We ran r2SCAN+rVV10 on the reaction Si-O + H2 → Si-H + H-O of one molecule with one Si-O bond in a-Al₂SiO₅ (at one 1.61 Å bond picked for a low product, with the attacked Si bonded to 4 O, and the leaving O to 1 Si and 1 Al at an angle of 113° to the bond) (remark: a learned potential made the glass; other bonds change too; the highest of 2 saddles) and found that its ΔZPE‡ relative to the separated gas molecule and glass host is 0.09 eV.

We ran harmonic transition-state theory on rev-vdW-DF2 on the reaction SiH2F2* → SiH2F* + F* on Pt(111) (remark: this method missed its lab check on barriers; it probably has a faster way to split; only an estimate, as no saddle converged; a reactant or product has no intact minimum) and found that its log10 of the reverse rate coefficient in s⁻¹ per surface site at 300 °C, for unit coverages of the reacting species is 13.1.